DFT results

When monoclinic As2Se3 [P21/c] (-3% uniaxial strain along [001], other dimensions held) is calculated with rVV10, the lowest optical-branch frequency at the BZ center (negative for an imaginary mode) is 14.53 cm-1.